DFT results

H at the (11-22)[1-100] symmetric tilt grain boundary of hcp Ru, one solute per 0.95 nm² of boundary area / r2SCAN (remark: this method missed its lab check) / E<sub>seg</sub> at the most stable segregation site, relative to an interstitial site in bulk Ru (negative if bound) -0.10 eV
H at the coincidence interface of Ru(0001) with TiN(001), one solute atom per 1.01 nm², matched at 16:11 surface cells, rotated by 4.3°, TiN strained by 3.1% and -0.2% / RPBE (remark: not checked against measurements; an idealized interface, with no sites tried inside the TiN) / E<sub>seg</sub> at the most stable segregation site, relative to an interstitial site in bulk Ru (negative if bound) -0.13 eV